Within r2SCAN+rVV10, 1T-chromium ditelluride is found to have a ρλ along the worst axis of 28.7 ×10⁻¹⁶ Ω m² and a spin polarization P of the electric current of 21 %.
Within r2SCAN+rVV10, monoclinic C9H11FN2O5 in P21 is found to have an effective hole mass parallel to a of 9.2 m₀, a hole effective mass along the b axis of 13 m₀ and an out-of-plane hole effective mass (⊥ ab) of 44 m₀.
Within DFT-r2SCAN, tetragonal iron cobalt germanide Fe2CoGe in P4/mmm is found to have a DOS at EF of 0.62 per eV per atom.
orthorhombic KMnCl3 (potassium manganese chloride) in Pnma was studied in r2SCAN+U shifted to the HSE06 gap, where its refractive index na at 589 nm equals 1.73, its RI at 589 nm (along b) equals 1.75 and its real part of the refractive index for E ∥ c at 589 nm equals 1.74.
tetragonal Sc-Co-Ru compound Sc6CoRu in I4/mmm was studied in DFT-r2SCAN, where its mean Bader charge on scandium atoms equals 0.76 e, its mean Bader charge on cobalt atoms equals -1.86 e and its mean Bader charge on ruthenium atoms equals -2.71 e.
tetragonal barium palladium bismuth arsenide BaPd4BiAs2 in P4/mmm was studied in DFT-r2SCAN, where its DOS at EF equals 0.53 per eV per atom.
orthorhombic lanthanum yttrium sulfide LaY2S4 in Cmcm was studied in DFT-r2SCAN, where its atomic volume equals 24 Å³/atom.
monoclinic ordered Mg0.5Zn0.5Se in Cm was studied in r2SCAN+rVV10, where its occupation n_3d per Zn atom equals 10, its VBM-referenced center of mass of the occupied Zn 3d partial DOS equals -5.98 eV, its occupation n_4p per Se atom equals 5.3 and its VBM-referenced center of mass of the occupied Se 4p partial DOS equals -1.90 eV.
Within DFT-r2SCAN, hexagonal Sr-Rh-Ga compound SrRhGa3 in P63/mmc is found to have a spectral width of the hyperbolic regime of 0.00 eV and a ⟨ε2^inter⟩ (800–2500 nm) of 30.
cubic ruthenium rhodium gallium germanide RuRhGaGe in F-43m was studied in DFT-r2SCAN, where its occupation n_4d per Ru atom equals 7.6, its centroid of the occupied Ru 4d PDOS (EF = 0) equals -2.92 eV, its occupation n_4d per Rh atom equals 8.4, its centroid of the occupied Rh 4d PDOS (EF = 0) equals -3.53 eV, its occupation n_4s per Ga atom equals 1.0 and its centroid of the occupied Ga 4s PDOS (EF = 0) equals -8.10 eV.
Within DFT-r2SCAN, orthorhombic Ir-Pd-Sn compound IrPdSn2 in Pmc21 is found to have a G-modulus of 47.4 GPa, a Young's modulus of elasticity of 125 GPa, a Poisson's ratio σ of 0.32, a density ρ of 11.5 g/cc, a bulk modulus of elasticity of 101 GPa and a universal anisotropy of 2.0.
hexagonal V-Ru compound VRu3 in P63/mmc was studied in DFT-r2SCAN, where its formation energy per atom equals -0.1 eV/atom.
Within DFT-r2SCAN, UCo2Si2 in I4/mmm is found to have a size of the spin moment per uranium atom with spin-orbit interaction included of 1.90 μ_B, a size of the spin moment per cobalt atom with spin-orbit interaction included of 1.03 μ_B and a net spin magnetisation including spin-orbit coupling of 0.24 μB per formula unit.
Within DFT-r2SCAN, monoclinic ordered LaSn0.5Ge0.5 in P21/m is found to have an atomic volume of 30 Å³/atom.
Within r2SCAN+U, triclinic rubidium cerium copper fluoride Rb2CeCuF8 in P-1 is found to have a μ_Cu of 0.78 μ_B.
Within DFT-r2SCAN, trigonal Cs2CeP2O8 in P-3m1 is found to have an occupation n_5p per Cs atom of 6.0, a VBM-referenced center of mass of the occupied Cs 5p partial DOS of -6.21 eV, an occupation n_5d per Ce atom of 1.4, a VBM-referenced center of mass of the occupied Ce 5d partial DOS of -3.65 eV, an occupation n_4f per Ce atom of 0.9 and a VBM-referenced center of mass of the occupied Ce 4f partial DOS of -1.70 eV.
Within r2SCAN+rVV10, triclinic C14H18F4I2N2S2 in P-1 is found to have an effective mass of electrons of 2.50 m₀.
Within DFT-r2SCAN, TaCrGaC in P63mc is found to have an interband imaginary permittivity ε″ at 0.5 eV of 55, an interband imaginary permittivity ε″ at 0.75 eV of 41, an interband imaginary permittivity ε″ at 1 eV of 40, an interband imaginary permittivity ε″ at 1.25 eV of 29, an interband imaginary permittivity ε″ at 1.5 eV of 26 and an interband imaginary permittivity ε″ at 2 eV of 21.
Within DFT-r2SCAN, orthorhombic SnAgGe2Se4 in Fmm2 is found to have a density ρ of 6.17 g/cc.
Within DFT-r2SCAN, cubic Ca-Y-Pd-Pt compound CaYPdPt in F-43m is found to have an atomic volume of 21 Å³/atom.
orthorhombic barium lanthanum iron nitride BaLa2FeN4 in Cmcm was studied in DFT-r2SCAN, where its distance between the nearest iron and nitrogen atoms equals 1.82 Å, its distance between the nearest lanthanum and nitrogen atoms equals 2.52 Å and its distance between the nearest barium and nitrogen atoms equals 2.95 Å.
Within DFT-r2SCAN, hexagonal magnesium copper silicide Mg2Cu3Si in P63/mmc is found to have a formation energy per atom of -0.2 eV/atom.
Within r2SCAN+rVV10, C9H19ClN2O2S2Si in Pc is found to have an atomic volume of 10 Å³/atom.
Within DFT-r2SCAN, monoclinic lithium barium uranium nitride LiBaUN3 in P21/m is found to have an average Bader volume of Li of 2.8 Å3, an average Bader volume of Ba of 26.2 Å3, an average Bader volume of U of 15.9 Å3 and an average Bader volume of N of 17.0 Å3.